Computed values

ScInN2 (P4/mmm), (110) surface, 9.1 Å film | PBEsol | surface energy σ 1.04 J/m²
C₂GeSi (P3m1, trigonal) | PBEsol | unit-cell parameter a 3.159 Å | length of lattice vector c 10.36 Å
SiSn (P3m1, trigonal), (112̄0)-oriented surface, 6.4 Å film with H-terminated surfaces | PBEsol | IP 4.71 eV
InGa2Al2As5 (R3m) | HSE06+D3(BJ) | calculated lowest direct bandgap 0.956 eV
F₆InSc (R3̄, rhombohedral), (101̄0)-oriented surface, 8.1 Å thick film | PBEsol (remark: doubtful: the cells may differ in a second way, such as a distortion that only some of them made, so their differences needn't come from the stated change) | surface energy σ 0.76 J/m²
Cd₃SSe₂ (Cc, monoclinic) | PET-OMAD-S+D3(BJ) (machine-learned potential) | volume 26.1 Å³ per atom
Cd₃S₂Se (P3m1, trigonal), (112̄0)-oriented surface, 8.5 Å thick film | Stillinger-Weber (force field) | surface energy σ 0.86 J/m²
pyrite cobalt disulfide, (001)-oriented surface, 5.4 Å thick film | PBEsol | mean nearest-neighbor separation 2.176 Å | slab thickness between the outermost nuclei 3.976 Å | shortest interatomic distance 2.166 Å